{"formula": "orthorhombic V3W3Cr2", "sg": "No. 71", "case": "(010) surface plane, thickness t = 8.5 Å", "xc": "DFT-r2SCAN", "workfunction [eV]": 4.82}
{"formula": "trigonal Sr2Ag6Sn", "sg": "No. 164", "case": "(11-20) surface plane, thickness t = 11.9 Å", "xc": "DFT-PBEsol", "workfunction [eV]": 3.78}
{"formula": "trigonal YGa3Al2", "sg": "No. 164", "case": "(10-10) surface plane, thickness t = 11.7 Å", "xc": "DFT (LDA)", "workfunction [eV]": 4.37}
{"formula": "rhombohedral La4ZnAl2", "sg": "No. 166", "case": "(10-11) surface plane, thickness t = 13.4 Å", "xc": "mBEEF", "workfunction [eV]": 3.02}
{"formula": "La2Y3", "sg": "R-3m", "case": "(11-20) surface, 5.4 Å film", "xc": "DFT-PBEsol", "workfunction [eV]": 2.88}
{"formula": "cubic Bi5Se8", "sg": "No. 216", "case": "(001) surface plane, thickness t = 17.9 Å", "xc": "DFT-PBEsol", "workfunction [eV]": 5.30}
{"formula": "tetragonal FePd2Ni5", "sg": "No. 139", "case": "(100) surface plane, thickness t = 5.5 Å", "xc": "DFT-r2SCAN", "workfunction [eV]": 4.80}
{"formula": "tetragonal PtCu8", "sg": "No. 139", "case": "(001) surface plane, thickness t = 7.3 Å", "xc": "DFT-r2SCAN", "workfunction [eV]": 4.64}
{"formula": "BaGeAs", "case": "(11-20) film, ca. 9 Å thick, outermost arsenic exchanged for phosphorus", "xc": "DFT-r2SCAN", "workfunction [eV]": 2.98}
{"formula": "C14 MgIr2", "case": "(10-10) surface plane, thickness t = 4.5 Å", "xc": "DFT-HSE06", "workfunction [eV]": 4.26}
{"formula": "La6In2N", "case": "(111) film, thickness: approx. 12 Å, indexing: ordered cell", "xc": "vdW-DF", "workfunction [eV]": 2.22}
{"formula": "hexagonal HfMn6Sn6", "sg": "No. 191", "case": "(10-11) surface plane, thickness t = 12.2 Å", "xc": "AM05", "workfunction [eV]": 4.15}
{"formula": "hexagonal Sc3Pt2Ag3", "sg": "No. 189", "case": "(10-10) surface plane, thickness t = 18.8 Å", "xc": "DFT-r2SCAN", "workfunction [eV]": 3.67}
{"formula": "tetragonal SrAuZn3", "sg": "No. 107", "case": "(100) surface plane, thickness t = 6.4 Å", "xc": "HISS", "workfunction [eV]": 3.32}
{"formula": "Cs2TlMnCl6", "case": "(110) film, thickness: approx. 8 Å, indexing: ordered cell", "xc": "DFT (LDA)", "workfunction [eV]": 5.07}
{"formula": "SrRuZnP", "sg": "P4/nmm", "case": "(100) surface, 11.8 Å film", "xc": "r²SCAN+D3(BJ)-ATM", "workfunction [eV]": 3.52}
{"formula": "tetragonal Mg5Ga4Al4", "sg": "No. 87", "case": "(110) surface plane, thickness t = 7.7 Å", "xc": "BEEF-vdW", "workfunction [eV]": 3.97}
{"formula": "rhombohedral MgZr3Rh4", "sg": "No. 166", "case": "(11-20) surface plane, thickness t = 11.4 Å", "xc": "DFT-r2SCAN", "workfunction [eV]": 4.11}
{"formula": "Ti5Ge", "sg": "Cmmm", "case": "(100) surface, 5.8 Å film", "xc": "TM", "workfunction [eV]": 3.97}
{"formula": "hexagonal Sc2Ni3Si", "sg": "No. 194", "case": "(10-10) surface plane, thickness t = 4.3 Å", "xc": "HSE12", "workfunction [eV]": 3.48}
{"formula": "NiAu5", "case": "(100) film, about 13 Å thick ({100} on the underlying tetragonal axes), with Zn for the outermost Au", "xc": "DFT-PBEsol", "workfunction [eV]": 4.19}
{"formula": "orthorhombic Co3Ni", "sg": "No. 59", "case": "(100) surface plane, thickness t = 6.0 Å", "xc": "DFT-HSE06", "workfunction [eV]": 4.44}
{"formula": "cubic NbMnFeAl", "sg": "No. 216", "case": "(110) surface plane, thickness t = 8.3 Å", "xc": "DFT-PBEsol", "workfunction [eV]": 4.64}
{"formula": "rhombohedral AgInSn", "sg": "No. 160", "case": "(11-20) surface plane, thickness t = 6.7 Å", "xc": "optB88-vdW", "workfunction [eV]": 4.23}
{"formula": "UHg2", "sg": "P6/mmm", "case": "(10-11) surface, 9.8 Å film", "xc": "rVV10", "workfunction [eV]": 4.16}
{"formula": "Ta2Se", "sg": "P4/nmm", "case": "sheet, 3 layers", "xc": "rMS-RPBEl", "workfunction [eV]": 3.51}
{"formula": "VRh5", "case": "(010) film, ca. 11 Å thick, outermost rhodium exchanged for palladium", "xc": "DFT-r2SCAN", "workfunction [eV]": 4.65}
{"formula": "Ru2NiCuAl4", "sg": "I4mm", "case": "(100) surface, 8.0 Å film", "xc": "HSE12s", "workfunction [eV]": 4.95}
{"formula": "tetragonal CoPt2", "sg": "No. 141", "case": "(110) surface plane, thickness t = 8.0 Å", "xc": "DFT-PBEsol", "workfunction [eV]": 4.99}
{"formula": "GeSiCSn", "sg": "Pmm2", "case": "(100) surface, 12.6 Å film", "xc": "DFT-r2SCAN", "workfunction [eV]": 4.78}
{"formula": "monoclinic Ca2Pt2GaSn3", "sg": "No. 8", "case": "(010) surface plane, thickness t = 10.9 Å", "xc": "optPBE-vdW", "workfunction [eV]": 4.04}
{"formula": "cubic Pd2P", "sg": "No. 225", "case": "(111) surface plane, thickness t = 19.6 Å", "xc": "DFT-PBEsol", "workfunction [eV]": 4.44}